Calculated properties

1. TiMoC2(0 0 1) slab (No. 141): r²SCAN work function 4.01 eV
2. SrBeSi(10-13) slab (No. 194): r²SCAN work function 2.73 eV
3. MgGe (P4/mmm), (101) surface: r²SCAN work function 4.10 eV
4. CuBe2(1 0 1) slab (No. 139): r²SCAN work function 4.47 eV